Formula  Space group  Theory  Computed width of the largest electronic gap close to EF [eV]  Computed occupied-unoccupied gap [eV]
Rb4PbBr6  R-3c  DFT (LDA)  3.815  3.815